## clean Ru(0001) surface, reaction Hf(NMe2)4 → Hf(NMe2)3* + NMe2* (Hf(NMe2)4 = tetrakis(dimethylamido)hafnium) at a full inhibitor layer of 1,2-ethanedithiol (bound by ethanedithiol → C2H5S2* + ½ H2; 3.2 per nm²), less one molecule per cell,, lateral cell area 1.57 nm², under 10 Pa of gas
transition-state theory on optB88-vdW//r²SCAN+rVV10 results
remark: not checked against measurements; an unconfirmed saddle; the inhibitors move aside, over an unknown barrier; with estimated vibrations
log10 of the rate constant of the reaction from the adsorbed state in s⁻¹ (250 °C): -1.6

## amorphous SiO2 with adsorbed O-Co(C5H5)* (OH density 4.1 per nm²) from the reaction of cobaltocene (CoCp2) with O-H* that releases cyclopentadiene, reaction Co(C5H5)* + H2 → CoH* + CpH, lateral cell area 1.45 nm², under 10 Pa of gas
transition-state theory on ωB97M-V//r²SCAN+rVV10 results
remark: not checked against measurements; one patch of a glass that a learned potential made; the precursor's own reaction is doubtful; the slab has a lower form
Arrhenius activation energy of desorption of the gaseous product (250 °C): 1.09 eV
log10 of the rate constant of desorption of the gaseous product in s⁻¹ (250 °C): 8.1

## a-HfO2 (6.7 OH nm⁻²) bearing Ru(chd)(CO)2* from Ru(chd)(CO)3 → Ru(chd)(CO)2* + CO, reaction Ru(chd)(CO)2* + H2 → Ru(chd)(CO)2(H2) (which leaves the surface), lateral cell area 1.19 nm², under 10 Pa of gas
transition-state theory on ωB97M-V//r²SCAN+rVV10 results
remark: not checked against measurements; one patch of a glass that a learned potential made
Arrhenius activation energy of the reaction from the adsorbed state (250 °C): 0.54 eV
log10 of the rate constant of the reaction from the adsorbed state in s⁻¹ (250 °C): 7.0
log10 of the reverse rate constant in s⁻¹ (250 °C): 8.6
Arrhenius activation energy of desorption of the gaseous product (250 °C): 0.83 eV
log10 of the rate constant of desorption of the gaseous product in s⁻¹ (250 °C): 9.7
log10 of the reaction probability per collision (250 °C): -5.9

## TiN (100), bare, reaction [C2H5S]* + MoCl5 → Cl* + [C2H5S]MoCl4* at a full inhibitor layer of diethyl disulfide (bound by Et2S2 → 2 C2H5S*; 2.8 per nm²), less one molecule per cell,, lateral cell area 1.78 nm², under 10 Pa of gas
transition-state theory on optB88-vdW//r²SCAN+rVV10 results
remark: not checked against measurements; from a constrained structure, not a true saddle; with estimated vibrations
log10 of the reaction probability per collision (400 °C): 0.0

## 2×1 reconstruction of Si(100) with one NH2 and one H coadsorbed on each dimer and NH2 at the same end of every dimer in a row, methoxo(methyl)bis(methylcyclopentadienyl)hafnium adsorbed, 1.18 nm² supercell
transition-state theory on rev-vdW-DF2//r²SCAN+rVV10 results
remark: not checked against measurements; crowded by its periodic images
log10 of the rate constant of molecular desorption in s⁻¹ (150 °C): 11.7

## bare Cu(111), reaction Ta(NtBu)(NMe2)3 → Ta(NtBu)(NMe2)2* + NMe2* (Ta(NtBu)(NMe2)3 = (tert-butylimido)tris(dimethylamido)tantalum) at a full inhibitor layer of aniline (bound by aniline → C6H6N* + ½ H2; 5.4 per nm²), less one molecule per cell,, 1.48 nm² cell, gas at 10 Pa
transition-state theory on rev-vdW-DF2//r²SCAN+rVV10 results
remark: not checked against measurements; a surface atom is drawn up, over an unknown barrier; from a constrained structure, not a true saddle; the inhibitors move aside, over an unknown barrier; with estimated vibrations
log10 of the rate constant of the reaction from the adsorbed state in s⁻¹ (250 °C): -17.9

## clean Pt(111) surface, reaction Ru(tmm)(CO)3 → C7H5O3Ru* + H* (by C-H scission; Ru(tmm)(CO)3 = tricarbonyl(trimethylenemethane)ruthenium) at a full inhibitor layer of acetic acid (bound by AcOH → C2H3O2* + ½ H2; 7.2 per nm²), less one molecule per cell,, 1.67 nm² supercell
optB88-vdW//r²SCAN+rVV10 results
remark: not checked against measurements
reaction energy (from the separated reactants to the adsorbed products): 1.30 eV

## model native oxide of Mo: a-MoO3, 4.1 OH nm⁻², Mo(C6H6)2 adsorbed, 1.46 nm² supercell
transition-state theory on r²SCAN+rVV10 results
remark: not checked against measurements; a structure isn't fully relaxed; one patch of a glass that a learned potential made
Arrhenius activation energy of molecular desorption (250 °C): 2.26 eV
log10 of the prefactor of molecular desorption in s⁻¹ (250 °C): 17.5
log10 of the rate constant of molecular desorption in s⁻¹ (150 °C): -9.4
log10 of the rate constant of molecular desorption in s⁻¹ (250 °C): -4.3
log10 of the rate constant of molecular desorption in s⁻¹ (350 °C): -0.8
log10 of the rate constant of molecular desorption in s⁻¹ (450 °C): 1.7

## bare C54-TiSi2(001), (2,4-dimethylpentadienyl)(ethylcyclopentadienyl)ruthenium adsorbed, 1.57 nm² cell
r²SCAN+rVV10 results
remark: not checked against measurements; the adsorbed molecule has a nearly broken bond; the slab has a lower form
molecular adsorption energy (negative if bound): -2.88 eV

## bare W(110), reaction C11H26NSi* + H2O → C11H27NSi + OH* at a full inhibitor layer of (dimethylamino)dimethyl(octyl)silane (bound by SiMe2(nOct)(NMe2) → SiC11H26N* + CH3*; 1.3 per nm²), 1.48 nm² cell
rev-vdW-DF2//r²SCAN+rVV10 results
remark: r2SCAN+rVV10 missed its lab check on layers' densities and losses; crowded by its periodic images; the products lie above the transition state
activation barrier (from the adsorbed state): 0.56 eV
transition-state energy (relative to the separated reactants): 0.36 eV

## amorphous Si3N4 with 4.3 NH2 and 4.3 NH per nm², carrying the product of CoCp(CO)2 → Co(C5H5)(CO)* + CO, reaction Co(C5H5)(CO)* + H2 → CoH(CO)* + CpH, 1.16 nm² supercell
r²SCAN+rVV10 results
remark: its edge-sharing tetrahedra may be unusually reactive; one patch of a glass that a learned potential made; the precursor's own reaction is doubtful; the reference surface relaxed to a lower form; the slab has a lower form
length of the new Co-H bond in the product: 1.58 Å

## GaN(0001) with 3/4 ML OH and 1/4 ML H2O on the top-layer Ga atoms, reaction Ru(tmm)(CO)3 → Ru(tmm)(CO)2* + CO (Ru(tmm)(CO)3 = tricarbonyl(trimethylenemethane)ruthenium), lateral cell area 1.05 nm², under 10 Pa of gas
transition-state theory on r²SCAN+rVV10 results
remark: this method missed its lab check on sticking probabilities; the polar slab has an unscreened field; the slab has a lower form
log10 of the net rate per site in s⁻¹, ignoring competing reactions (150 °C): -14.8
log10 of the net rate per site in s⁻¹, ignoring competing reactions (250 °C): -12.0
log10 of the net rate per site in s⁻¹, ignoring competing reactions (350 °C): -10.0
log10 of the net rate per site in s⁻¹, ignoring competing reactions (450 °C): -8.6

## Ru(0001) (clean) vs. a-HfO2 (6.7 OH nm⁻²), initial uptake of tetrakis(ethylmethylamido)hafnium with no inhibitor, precursor partial pressure 10 Pa
transition-state theory on optB88-vdW//r²SCAN+rVV10 (no better than guessing on published processes) results
remark: r2SCAN+rVV10 missed its lab check on sticking probabilities; first steps on ideal surfaces, not a film's selectivity; one patch of a glass that a learned potential made; this approach missed its lab check on selectivity; uptake on HfO2 may be too high; uptake on Ru(0001) may be too high
log10 of the uptake rate on Ru(0001) over that on HfO2 (150 °C): 0.0
log10 of the uptake rate on Ru(0001) over that on HfO2 (250 °C): 0.0
log10 of the uptake rate on Ru(0001) over that on HfO2 (350 °C): 0.0

## clean Co(0001) surface, dimethylbis(methylcyclopentadienyl)hafnium adsorbed, 1.47 nm² supercell
optB88-vdW//r²SCAN+rVV10 results
remark: not checked against measurements
molecular adsorption energy (negative if bound): -1.03 eV

## clean Rh(111) surface, full inhibitor layer of (dimethylamino)trimethylsilane (bound by SiMe3(NMe2) → SiC5H14N* + ½ H2), 0.99 nm² supercell, coverage of 2.0 molecules/nm²
optB88-vdW//r²SCAN+rVV10 results
remark: r2SCAN+rVV10 missed its lab check on layers' densities and losses; its electronic state is in doubt
mean reaction energy per molecule: -0.70 eV

## amorphous WO3 with 4.1 OH per nm² (a model of tungsten's native oxide), carrying the product of O-H* + Ru(C6H6)(chd) → O-Ru(C6H6)(chd·H)*, H2 adsorbed, 1.46 nm² supercell
transition-state theory on ωB97M-V//r²SCAN+rVV10 results
remark: not checked against measurements; one patch of a glass that a learned potential made
Arrhenius activation energy of molecular desorption (250 °C): 0.01 eV
log10 of the rate constant of molecular desorption in s⁻¹ (150 °C): 12.0
log10 of the rate constant of molecular desorption in s⁻¹ (250 °C): 12.0
log10 of the rate constant of molecular desorption in s⁻¹ (350 °C): 12.0
log10 of the rate constant of molecular desorption in s⁻¹ (450 °C): 12.0